First-principles data

| Compound | Symmetry | Case | Theory | Volume [Å³ per atom] |
|---|---|---|---|---|
| copper cobalt iodide Cu2CoI4 | No. 42 | +0.75% (001) biaxial strain | MACE-MPA-0 (machine-learned potential) | 32.0 |